Calculated properties

| formula | symmetry | system | method | remark | result |
|---|---|---|---|---|---|
| monoclinic MgCoF<sub>5</sub> (magnesium cobalt fluoride) | C2/c | neutral v<sub>Mg</sub> center, supercell of 28 atoms | r2SCAN+rVV10 | not the ground state | calculated widest gap near the Fermi level 0.410 eV; calculated gap between filled and empty levels 0.000 eV |
| perovskite RbCuF<sub>3</sub> | I4/mcm | - | HSE03 | - | bulk modulus 35 GPa |
| NbW intermetallic | - | (111) slab, ~7 Å thick, outermost Nb replaced by Ta | HSE06 | - | work function 3.6 eV |
| monoclinic In<sub>4</sub>AsSb<sub>3</sub> | C2/m | - | BEEF-vdW | doubtful: it includes the strain energy of another functional's geometry | energy of formation 0.0 eV per atom |
| tetragonal WPdNi<sub>2</sub>Ge<sub>2</sub> (tungsten palladium nickel germanide) | P4mm | neutral B<sub>i</sub> center, relative to the pure elements, supercell of 24 atoms | HSE06 | doubtful: it includes the strain energy of another functional's geometry | defect formation energy 0.6 eV |
| monoclinic Mo<sub>5</sub>Si<sub>3</sub> (molybdenum silicide) | C2/c | Zr<sub>Mo</sub> center (6-fold site), 1 of 20 replaced | MS-PBEl | doubtful: it includes the strain energy of another functional's geometry | substitution energy 0.1 eV |
| H2FePO5 | C2/c | N substituting for O (next to 2 H), 3.33% N | PBEsol | not the ground state; doubtful: the cell isn't fully relaxed | net spin moment of the cell 29 μB; largest spin moment on one atom 3.902 μB |
| orthorhombic Co<sub>3</sub>Ni intermetallic | Pmmn | (100) surface, 6.0 Å thick | PBEsol | - | surface energy 2.5 J/m² |
| F1 H2 K2 Rb1 | I4/mmm | - | LDA | doubtful: it includes the strain energy of another functional's geometry | energy of formation -1.1 eV per atom |
| CaYPd8B2 | P-31m | neutral Pd vacancy (12-fold site), 36-atom cell, from the pure elements | PBEsol | - | defect formation energy 1.7 eV |
| tetragonal LiBrF<sub>4</sub> | I-4 | neutral Br<sub>i</sub> center, relative to the pure elements, supercell of 48 atoms | SevenNet-l3i5 (machine-learned potential) | - | defect formation energy 1.1 eV |
| BaIr | P63/mmc | neutral Ir vacancy (site 1 of 2), 32-atom cell, Ir-rich | BLYP | doubtful: it includes the strain energy of another functional's geometry | defect formation energy 1.9 eV |